Within PBEsol, Al2As5In5P2 (R3m, no. 160) (uniaxial [0001] strain of +1%) is found to have a unit-cell edge length a of 4.170 Å, a length of lattice vector c of 72.46 Å, a volumetric mass density of 4.859 g/cm^3, an average nearest-neighbor distance of 2.542 Å, a d_min(As–first shell) of 2.462 Å and a longest As–neighbour distance in the first coordination sphere of 2.657 Å. Within r2SCAN+D4, calcite CaCO3 (R-3c) (+0.8% biaxial strain in the (0001) plane) is found to have a CBM effective mass of 1.78 m0. Within r2SCAN, Cu2GePbS4 (I-4, no. 82) (biaxially strained by -1.2% in the (001) plane) (remark: without LO-TO splitting) is found to have an ω_max(Γ) of 347 cm-1. ordered Hf0.6Zr0.4O2 (R-3m, no. 166) (under an applied pressure of 16 GPa) was studied in SevenNet-0 (machine-learned potential), where its volume equals 10.4 Å³/atom. Within PBEsol, LiSi2 (P-3m1) is found to have an E_f of 0.04 eV per atom. Within PET-OMAD-S (machine-learned potential), TaWCN (P31m) is found to have an E_f of -0.68 eV per atom. Within PET-OMat-S (machine-learned potential), BiSe3 (R3m) is found to have a volume of 26.4 Å³/atom. Within MACE-MPA-0 (machine-learned potential), Bi4O4SeTe (C2/m, no. 12) is found to have a bulk modulus B of 86 GPa.